- bare Ag(111), ordered monolayer of the alkyne C8H6 (R-C≡CH → RCC* + ½ H2, R = phenyl): optB88-vdW on rev-vdW-DF2 geometries (remark: this kind of calculation missed its lab check) packing density with the lowest energy per molecule among 3.47, 3.97 and 4.63 4.63 molecules/nm²
- clean Al(111), ordered monolayer of the phosphonic acid C11H23O3P (R-PO(OH)2 → RPO3H* + ½ H2, R = undec-10-enyl): optB88-vdW on rev-vdW-DF2 geometries (remark: this kind of calculation missed its lab check) packing density with the lowest energy per molecule among 3.63, 4.15 and 4.84 3.63 molecules/nm²
- bare rutile TiO2(110), ordered monolayer of the phosphonic acid C12H11O3P (R-PO(OH)2 → RPO3H* + H*, R = biphenyl-4-yl, H* on a surface anion): rev-vdW-DF2 (remark: this kind of calculation missed its lab check; sensitive to the slab's thickness; at one density or more, not every molecule is bonded to the surface; at one density or more, protons moved, so the layer isn't quite the equation's product) packing density with the lowest energy per molecule among 2.61, 3.49 and 5.23 2.61 molecules/nm²
- bare Ir(111), ordered monolayer of the phosphonic acid C11H23O3P (R-PO(OH)2 → RPO3H* + ½ H2, R = undec-10-enyl): optB88-vdW on rev-vdW-DF2 geometries (remark: this kind of calculation missed its lab check) packing density with the lowest energy per molecule among 3.93, 4.49 and 5.24 3.93 molecules/nm²